First-principles data

Formula & Space group & System & Functional & Calculated band gap [eV] & measured \\
\hline
ScSbSe3 & P21/m & - & r2SCAN+rVV10 & 0.8 & - \\
Se$_{0.25}$Te$_{0.75}$O$_3$ & R$\bar{3}$c, No. 167 & randomly substituted solid solution & HSE06 & 2.5 & - \\
ZnO0.929Se0.071 & P63mc & random alloy & HSE06 & 1.7 & - \\
Zn0.75Mg0.25GeP2 & I-42d & random alloy & HSE06 & 2.0 & - \\
LaAlO3 & I4/mcm & - & r2SCAN & 4.1 & LaAlO3 (perovskite, R-3c): band gap = 5.6 eV \\
Ga$_{0.75}$In$_{1.25}$O$_3$ & R$\bar{3}$c, No. 167 & randomly substituted solid solution & HSE06 & 3.1 & - \\
SnCd$_2$SiAs$_4$ & I$\bar{4}$, No. 82 & - & r2SCAN+rVV10 & 0.6 & - \\
Zr$_3$La$_4$O$_{12}$ & P1, No. 1 & - & r2SCAN & 4.4 & - \\